Simulation summary

SevenNet-0 (machine-learned potential) gives 1T-ZrSe<sub>2</sub> (space group P-3m1) (remark: doubtful: it includes the strain energy of another functional's geometry) an energy relative to the P42/nmc structure of -151.4 meV/atom.